Calculated properties

Ga<sub>3</sub>InSb<sub>4</sub> (space group Pmm2, #25) was studied in r²SCAN, where its lowest optical phonon at the zone centre (negative if imaginary) equals 43.83 cm⁻¹, its mean lattice thermal conductivity at 300 K equals 16.36 W/(m K) and its mean lattice thermal conductivity at 300 K with a single isotope of each element equals 16.56 W/(m K). Within r²SCAN, Ga<sub>4</sub>SbAsBi<sub>2</sub> (space group I-4, #82) is found to have a density of 6.473 g/cm³, a mean distance to the nearest neighbour of 2.572 Å, a lattice constant a of 6.129 Å, a lattice constant c of 12.20 Å, a mean distance from Sb to its 4 nearest neighbours of 2.652 Å and a mean distance from As to its 4 nearest neighbours of 2.491 Å.